## sapphire (Al2O3), Cu(i)–Ca(Al) complex, charge +1, spin 1/2, about C1 symmetry, nucleus: Cu with 6 O at 1.86 to 2.03 Å and 2 Al at 2.23 to 2.27 Å, part of the defect and with the most spin
hybrid DFT (HSE06) results
Voronoi spin population of the atom: 0.699 electrons
site-projected net spin of s character (PAW sphere): 0.007 electrons
site-projected net spin of p character (PAW sphere): -0.004 electrons
d-orbital spin population in the atom's PAW sphere: 0.702 electrons

## Si, Na(i)–Zn(Si) complex, charge 0, spin 1/2, about Cs symmetry, nucleus: Si with 4 Si at 2.35 to 2.36 Å, 6.05 Å from the atom with the most spin, mean of 2 alike
PBEsol on HSE06 geometries results
remark: probably depends on the cell's size
Voronoi spin population of the atom: 0.022 electrons

## sinoite (Si2N2O), B(Si)–Al(Si) complex, charge +1, spin 3/2, about C1 symmetry, nucleus: Si with 1 O at 1.60 Å and 3 N at 1.70 to 1.77 Å, 3.45 Å from the atom with the most spin
hybrid DFT (HSE06) results
Voronoi spin population of the atom: -0.005 electrons
site-projected net spin of s character (PAW sphere): -0.003 electrons
site-projected net spin of p character (PAW sphere): -0.009 electrons
d-orbital spin population in the atom's PAW sphere: 0.002 electrons

## GaAs, V(As)–Be(Ga) complex, charge +1, spin 1/2, about Cs symmetry, nucleus: Ga with 3 As at 2.45 to 2.46 Å, with the most spin
r2SCAN on HSE06 geometries results
remark: this charge is never the stable one
Voronoi spin population of the atom: 0.399 electrons

## hexagonal La2O3 [P-3m1, no. 164], Zr(La)–Si(La) complex, charge +1, spin 1/2, about Cs symmetry, nucleus: La with 7 O at 2.37 to 2.65 Å, 3.6 Å from the atom with the most spin, mean of 2 alike
DD-PBE0 on HSE06 geometries results
remark: this charge is never the stable one
Voronoi spin population of the atom: 0.039 electrons

## 4H-SiC [P63mc], F on C's site next to vanadium (V, which isn't a vacancy) on Si's site, 4H polytype, charge +2, spin 1, on the hexagonal site of C and the quasi-cubic site of Si, about C1 symmetry, nucleus: Si with 4 C at 1.86 to 1.89 Å, 3.09 Å from the atom with the most spin
r2SCAN on HSE06 geometries results
Voronoi spin population of the atom: 0.010 electrons

## β-Ga2O3, Si(Ga)–Mg(Ga) complex, charge +1, spin 1/2, on the Ga site with 4 O at a mean 1.84 Å and the Ga site with 6 O at a mean 2.00 Å, about C1 symmetry, nucleus: Si with 4 O at 1.64 to 1.66 Å, part of the defect, 4.48 Å from the atom with the most spin
hybrid DFT (HSE06) results
Voronoi spin population of the atom: 0.000 electrons

## MgO, Na(Mg)–Ga(Mg) complex, charge -1, spin 1/2, about C2v symmetry, nucleus: Ga with 6 O at 2.08 to 2.29 Å, part of the defect and with the most spin
PBEsol on HSE06 geometries results
remark: this charge is never the stable one
Voronoi spin population of the atom: 0.316 electrons

## monoclinic ZrO2 [P21/c, no. 14], Ta(Zr)–Mg(Zr) complex, charge -2, spin 1/2, about C1 symmetry, nucleus: Zr with 7 O at 1.98 to 2.37 Å, 3.87 Å from the atom with the most spin
PBEsol on HSE06 geometries results
Voronoi spin population of the atom: 0.051 electrons

## ZrHfO4 [Pc, no. 7], W(Hf)–Sc(Hf) complex, polar orthorhombic phase, Hf and Zr in alternate (001) planes, charge 0, spin 1/2, about C1 symmetry, nucleus: W with 7 O at 1.94 to 2.23 Å, part of the defect and with the most spin
r2SCAN on HSE06 geometries results
Voronoi spin population of the atom: 0.731 electrons

## tetragonal SrTiO3 [I4/mcm], Ir on Ti's site, charge +1, spin 1, about C1 symmetry, nucleus: Ir with 6 O at 1.88 to 1.98 Å, part of the defect and with the most spin
PBEsol on HSE06 geometries results
remark: some of the distortion may be the host's own
Voronoi spin population of the atom: 0.979 electrons

## bixbyite In2O3 [Ia-3, no. 206], F(i)–Ga(In) complex, charge 0, spin 1/2, on the In site with 6 O at a mean 2.18 Å, about C1 symmetry, nucleus: F with 2 In at 2.11 to 2.14 Å and 1 O at 2.34 Å, part of the defect, 2.34 Å from the atom with the most spin
PBEsol on HSE06 geometries results
Voronoi spin population of the atom: 0.070 electrons